Computed values

Formula; System; Functional; Remark; ΔG_ads (harmonic approximation, 200 °C, 10 Pa) [eV]; ΔG_ads (harmonic approximation, 300 °C, 10 Pa) [eV]; ΔG_ads (harmonic approximation, 400 °C, 10 Pa) [eV]
adsorbed HN(CH₃)₂ on Cu(111); -; r²SCAN+rVV10//rev-vdW-DF2; the same calculation in rev-vdW-DF2 missed its lab check on binding energies; 0.20; 0.44; 0.69
adsorbed RuO₂ on Ru(101̄1); -; RPBE//rev-vdW-DF2; the same calculation in rev-vdW-DF2 missed its lab check on binding energies; -3.34; -3.06; -2.78
HMe-amd adsorbed on Al/Sc-terminated Al3Sc(111); HMe-amd: N,N'-dimethylacetamidine; rev-vdW-DF2; this method missed its lab check on binding energies; -0.21; 0.10; 0.41
AlH₃ adsorbed on the Al/Ir-terminated IrAl(110) surface; -; r²SCAN+rVV10//rev-vdW-DF2; "the same calculation in rev-vdW-DF2 missed its lab check on binding energies; a bond is so stretched that an adsorbate may be little more than its pieces"; -3.11; -2.88; -2.65
SiH₂Br₂ adsorbed on the Si-terminated Mo₃Si(110) surface; -; RPBE//rev-vdW-DF2; "the same calculation in rev-vdW-DF2 missed its lab check on binding energies; some starts fell apart, so it may be short-lived"; 0.47; 0.73; 1.00
SiCl₃F(ads) on Si-terminated MoSi₂(112), tetragonal phase; -; optB88-vdW//rev-vdW-DF2; the same calculation in rev-vdW-DF2 missed its lab check on binding energies; 0.72; 0.96; 1.19
SiBrI₃ adsorbed on the Si-terminated TaSi₂(101̄2) surface; -; optB88-vdW//rev-vdW-DF2; "the same calculation in rev-vdW-DF2 missed its lab check on binding energies; some starts fell apart, so it may be short-lived"; 0.54; 0.81; 1.07
SiF₃CH₃(ads) on Si-terminated WSi₂(112), tetragonal phase; -; optB88-vdW//rev-vdW-DF2; the same calculation in rev-vdW-DF2 missed its lab check on binding energies; 0.76; 0.98; 1.20
adsorbed C₂H₆ on Mo(111); -; optB88-vdW//rev-vdW-DF2; the same calculation in rev-vdW-DF2 missed its lab check on binding energies; 0.67; 0.86; 1.06
adsorbed AlHF₂ on Rh(111); -; rev-vdW-DF2; "this method missed its lab check on binding energies; a bond is so stretched that an adsorbate may be little more than its pieces"; -1.13; -0.89; -0.65
WOCl2 adsorbed on W(110); -; r²SCAN+rVV10//rev-vdW-DF2; "the same calculation in rev-vdW-DF2 missed its lab check on binding energies; may be bound too weakly, as this method favours another spin; some starts fell apart, so it may be short-lived"; -4.03; -3.74; -3.44
SiH3Cl adsorbed on Ni-terminated δ-Ni2Si(100) (axes b < a < c); -; rev-vdW-DF2; this method missed its lab check on binding energies; -0.61; -0.35; -0.10
TaCl₃ adsorbed on the Al-terminated Al₃Ta(110) surface; -; rev-vdW-DF2; this method missed its lab check on binding energies; -2.64; -2.38; -2.13
SiI2 adsorbed on Si-terminated TiSi(210) (axes b < c < a); -; rev-vdW-DF2; "this method missed its lab check on binding energies; a bond is so stretched that an adsorbate may be little more than its pieces"; -1.67; -1.40; -1.14
PH₃ adsorbed on the Al/Co-terminated CoAl(110) surface; -; r²SCAN+rVV10//rev-vdW-DF2; "the same calculation in rev-vdW-DF2 missed its lab check on binding energies; the slab's lower magnetic state isn't used"; -0.76; -0.53; -0.31
adsorbed SiHCl₃ on Ir(111); -; r²SCAN+rVV10//rev-vdW-DF2; "the same calculation in rev-vdW-DF2 missed its lab check on binding energies; some starts fell apart, so it may be short-lived"; 0.55; 0.78; 1.01